DFT results

- BeCN$_2$ in Cmc2$_1$: r²SCAN density 2.70 g/cm³, energy above competing phases -82 meV/atom, cohesive energy 5.84 eV/atom
- F$_6$RbV$_2$ in Imma: r²SCAN density 3.56 g/cm³, energy above competing phases -19 meV/atom, cohesive energy 4.92 eV/atom, states at Fermi level 0.21 per eV per atom
- MoO$_6$Sn$_3$ in P6$_3$22: r²SCAN+rVV10 density 5.56 g/cm³, energy above competing phases 168 meV/atom, cohesive energy 5.00 eV/atom
- scandium digermanide in Cmcm, no spin: r²SCAN density 5.72 g/cm³, cohesive energy 4.50 eV/atom, states at Fermi level 0.37 per eV per atom
- InGe3N5 in P-6m2: r²SCAN density 6.42 g/cm³, energy above competing phases 277 meV/atom, cohesive energy 4.09 eV/atom, states at Fermi level 0.01 per eV per atom
- HfN$_4$Zr$_2$ in Pnma: r²SCAN density 8.25 g/cm³, energy above competing phases 78 meV/atom, cohesive energy 7.02 eV/atom
- C$_4$RhSc$_3$ in Immm: r²SCAN density 5.12 g/cm³, energy above competing phases 5 meV/atom, cohesive energy 6.60 eV/atom, states at Fermi level 0.31 per eV per atom
- Sn2SiTe6 in Cm: r²SCAN+rVV10 density 5.50 g/cm³, energy above competing phases 131 meV/atom, cohesive energy 3.02 eV/atom, states at Fermi level 0.09 per eV per atom